Task: estimate the r2SCAN+rVV10+SOC result for Pb$_{2}$S$_{3}$Se$_{2}$Zn$_{3}$ (R3m, No. 160).
Answer: cell volume per atom 25.4 Å3/atom

Q: What does r²SCAN give for GePTe$_{2}$Y$_{4}$ (P2/m, No. 10)?
A: The D(E) averaged from about 0.4 eV below to about 0.4 eV above E$_{F}$ is 0.273 states/eV per atom and the highest Gamma-point phonon wavenumber of the calculated cell is 274.7 cm⁻¹.

Task: estimate the r2SCAN+D3(BJ) result for Ag2ZrCl6 (R-3) (+2% biaxial strain in the (0001) plane).
Answer: ε$_{⊥}$ (normal to the (0001) plane) -1.529 %

Task: estimate the r²SCAN result for NNiSiY (P4/nmm, No. 129) (same cell size and shape as LaNiSiN).
Answer: nearest-neighbor distance averaged over all atoms 2.059 angstrom and ⟨d⟩ from the Y site to its 5 NNs 2.639 angstrom

Task: estimate the LDA result for CuScSeTe (R$\bar{3}$m, No. 166) (remark: doubtful: it includes the strain energy of another functional's geometry).
Answer: formation energy from the elements -0.88 eV/atom

Q: What does PET-OMAD-S (machine-learned potential) give for AgAuBaGeSn (C2, No. 5)?
A: The formation energy from the elements is -0.47 eV/atom.

Q: What does GGA-PBEsol give for intermetallic YRhZn (Cmcm, No. 63) (remark: without LO-TO splitting)?
A: The highest optical phonon frequency at Γ is 216 cm⁻¹.

Q: What does r²SCAN give for AsLa$_{2}$O$_{2}$SbZn$_{2}$ (P4mm, No. 99)?
A: The formation energy from the elements is -2.01 eV/atom.